Task: estimate the r2SCAN ΔSCF on r2SCAN+rVV10 geometries result for a surface Si atom (bonded to 3 Si, and to Si of the adsorbate; 0.3 Å below the adsorbate-free surface's top heavy atom; one of 2 alike) beside intact adsorbed SiF2 on bare Si(100), with buckled dimers (p(2×2)) (coverage 0.85 per nm²) (remark: its lab check passed, but had no case like this).
Answer: core-level Si 2p3/2 binding energy (from the vacuum level of the adsorbate-free surface, calibrated to one measured line) 104.10 eV, core-level Si 2p3/2 binding-energy shift (relative to the substrate's own line) -0.14 eV, initial-state part of the Si 2p3/2 shift (relative to the substrate's own line) -0.10 eV and final-state (screening) part of the Si 2p3/2 shift (relative to the substrate's own line) -0.04 eV